LaMg2In3 (P63/mmc, hexagonal)
functional: DFT (r2SCAN)
reflectance (450 nm): 63 %
reflectance (550 nm): 67 %
reflectance (633 nm): 71 %
reflectance (650 nm): 71 %

CaLa2Pd4Al3 (P-4m2, tetragonal)
functional: DFT (r2SCAN)
reflectance (450 nm): 38 %
reflectance (550 nm): 56 %
reflectance (633 nm): 56 %
reflectance (650 nm): 56 %

Li4AgGe (Cmcm)
functional: DFT (r2SCAN)
reflectance (450 nm): 45 %
reflectance (550 nm): 51 %
reflectance (633 nm): 56 %
reflectance (650 nm): 57 %

CsOsIrP2 (I-4m2, tetragonal)
functional: DFT (r2SCAN)
reflectance (450 nm): 42 %
reflectance (550 nm): 38 %
reflectance (633 nm): 37 %
reflectance (650 nm): 37 %

La3Ag2Zn2Si4 (Immm, orthorhombic)
functional: DFT (r2SCAN)
reflectance (450 nm): 50 %
reflectance (550 nm): 51 %
reflectance (633 nm): 50 %
reflectance (650 nm): 49 %

MgAg3Zn2 (P4/mmm, tetragonal)
functional: DFT (r2SCAN)
reflectance (450 nm): 61 %
reflectance (550 nm): 55 %
reflectance (633 nm): 79 %
reflectance (650 nm): 83 %

La2CoZnIn (P4/mmm, tetragonal)
functional: DFT (r2SCAN)
reflectance (450 nm): 53 %
reflectance (550 nm): 52 %
reflectance (633 nm): 57 %
reflectance (650 nm): 57 %

ordered Mg0.75Cd0.25 (P63/mmc, hexagonal)
functional: DFT (r2SCAN)
reflectance (450 nm): 87 %
reflectance (550 nm): 86 %
reflectance (633 nm): 84 %
reflectance (650 nm): 84 %

Ba2Zn4InSn3 (P-4m2)
functional: DFT (r2SCAN)
reflectance (450 nm): 59 %
reflectance (550 nm): 54 %
reflectance (633 nm): 51 %
reflectance (650 nm): 51 %

Hf3Ti3CoTe2 (P-62m, hexagonal)
functional: DFT (r2SCAN)
reflectance (450 nm): 45 %
reflectance (550 nm): 51 %
reflectance (633 nm): 57 %
reflectance (650 nm): 58 %

Ca3Pd8Ga (R3m, rhombohedral)
functional: DFT (r2SCAN)
reflectance (450 nm): 54 %
reflectance (550 nm): 56 %
reflectance (633 nm): 59 %
reflectance (650 nm): 60 %

Tb2BiO2 (I4/mmm, tetragonal)
functional: DFT (r2SCAN)
reflectance (450 nm): 16 %
reflectance (550 nm): 39 %
reflectance (633 nm): 64 %
reflectance (650 nm): 65 %